Calculated properties

With optB88-vdW//rev-vdW-DF2, we obtain for CHC(O)CHCO adsorbed on Ru(10-11) (remark: the same calculation in rev-vdW-DF2 missed its lab check) a formation energy (against CH4(g), H2O(g) and H2(g)) of 3.76 eV.

With r2SCAN+rVV10//rev-vdW-DF2, we obtain for AlCp adsorbed on Al-terminated θ-CuAl2(001) precovered with 10.9 Al per nm² (1.46 nm² cell) (remark: the same calculation in rev-vdW-DF2 missed its lab check on clean surfaces) a formation energy (against AlCp(g)) of -2.18 eV.

Calculations on amorphous indium gallium oxide (1:1 In:Ga) with one O replaced by Cl (at an O site originally bonded to Ga at 2.02 Å, In at 2.09 Å, In at 2.17 Å, In at 2.33 Å, Fermi level at the conduction band minimum, against ½Cl2 and ½O2) with HSE06 (relaxed in HSE06) (remark: a learned potential made the glass; not checked against measurements; one site in one model) yield a formation energy (charge +1) of 2.54 eV.

Calculations on RhCl adsorbed on Rh(211) with an Cl precoverage of 3.7 nm⁻² (1.07 nm² cell) with optB88-vdW//rev-vdW-DF2 (remark: the same calculation in rev-vdW-DF2 missed its lab check on clean surfaces) yield a formation energy (against Rh(s), HCl(g) and H2(g)) of -0.86 eV and a change in adsorption energy from the clean surface (positive if weaker) of 0.34 eV.

With RPBE//rev-vdW-DF2, we obtain for cyclo[C(CH2CH3)(SiI2)CHCHCHCH] adsorbed on Ni/Si-terminated NiSi(010) (axes b < a < c) (remark: the same calculation in rev-vdW-DF2 missed its lab check; some starts fell apart, so it may be short-lived) a formation energy (against CH4(g), SiH4(g), HI(g) and H2(g)) of 5.94 eV.

With HSE06, we obtain for amorphous indium gallium zinc oxide (In:Ga:Zn = 1:4:1 in atomic ratio) with interstitial fluorine (at a site where it rests at charge -1 as a fluoride ion, with F bonded to Ga at 1.96 Å, Zn at 2.11 Å, Fermi level at the conduction band minimum, against ½F2) (remark: a learned potential made the glass; not checked against measurements; one site in one model) a formation energy (charge -1) of -3.04 eV.

Calculations on CH2OH adsorbed on Mo(110) with an Br precoverage of 6.2 nm⁻² (1.12 nm² cell) with rev-vdW-DF2 (remark: this method missed its lab check on clean surfaces) yield a formation energy (against CH4(g), H2O(g) and H2(g)) of 0.99 eV and a change in adsorption energy from the clean surface (positive if weaker) of 0.51 eV.

Calculations on Ta(CH3O)3 adsorbed on the N-terminated (10-11) surface of ε-TaN with r2SCAN+rVV10//rev-vdW-DF2 (remark: the same calculation in rev-vdW-DF2 missed its lab check) yield a formation energy (against Ta(s), CH4(g), H2O(g) and H2(g)) of -1.90 eV.

Calculations on O interstitial in low-density amorphous InGaZnO4 (5.53 g/cm³) (at a site where it rests at charge 0 as a peroxide ion, with O bonded to Zn at 2.06 Å, Ga at 2.23 Å, In at 2.43 Å, and O bonded to Zn at 2.03 Å, In at 2.19 Å, Fermi level at the conduction band minimum, against ½O2) with HSE06 (remark: a learned potential made the glass; not checked against measurements, and a related check on crystals missed; one site in one model) yield a formation energy (charge 0) of 0.86 eV and a formation energy (charge -2) of -0.96 eV.

With r2SCAN, we obtain for interstitial O in amorphous In-Zn oxide (In:Zn = 1:3) (at a site where it rests at charge 0 as a peroxide ion, with O bonded to Zn at 2.07 Å, In at 2.28 Å, In at 2.41 Å, and O bonded to Zn at 2.05 Å, Zn at 2.10 Å, In at 2.22 Å, Fermi level at the conduction band minimum, against ½O2) (remark: a learned potential made the glass; not checked against measurements, and a related check on crystals missed; a single hole may be bound too weakly; one site in one model) a formation energy (charge -1) of 0.07 eV.

With DD-PBE0, we obtain for amorphous gallium zinc oxide (Ga:Zn = 1:2 in atomic ratio) with interstitial oxygen (at a site where it rests at charge 0 as a peroxide ion, with O bonded to Ga at 1.95 Å, Zn at 2.07 Å, Zn at 2.25 Å, and O bonded to Zn at 2.07 Å, Zn at 2.09 Å, Fermi level at the conduction band minimum, against ½O2) (remark: a learned potential made the glass; not checked against measurements, and a related check on crystals missed; a single hole may be bound too weakly; one site in one model) a formation energy (charge -1) of -1.10 eV.

Calculations on F on O's site in amorphous In-Ga oxide (In:Ga = 1:2) (at an O site originally bonded to Ga at 1.85 Å, In at 2.12 Å, In at 2.19 Å, Ga at 2.21 Å, Fermi level at the conduction band minimum, against ½F2 and ½O2) with HSE06 (remark: a learned potential made the glass; not checked against measurements; one site in one model) yield a formation energy (charge +1) of -0.25 eV.

With rev-vdW-DF2, we obtain for Ti(HCl)(NH2)CpCl2 adsorbed on N/Ti-terminated TiN(100) (remark: this method missed its lab check; some starts fell apart, so it may be short-lived) a formation energy (against Ti(s), CH4(g), HCl(g), NH3(g) and H2(g)) of -0.52 eV.

With RPBE, we obtain for interstitial Al in Al (Fm-3m) (Al-Al dumbbell on Al's site, oriented about ⟨100⟩) (remark: not checked against measurements) a formation energy of 2.66 eV.

With HSE06, we obtain for interstitial O near the SiO2/Si(110) interface (0.7 Å into the Si from interface 1, bonded to 2 Si at charge 0, Fermi level at the VBM of Si, against O2 molecules) (remark: one site in one model; not checked against measurements) a formation energy (charge 0) of -2.92 eV.

Calculations on molecular H2 at an interstitial site in a-In-Ga-O (In:Ga atomic ratio 1:5) (mean over sites beside voids, Fermi level at the conduction band minimum, against H2 gas) with HSE06 (relaxed in HSE06) (remark: a learned potential made the glass; not checked against measurements) yield a formation energy (charge 0, where H2 stays whole) of 0.27 eV.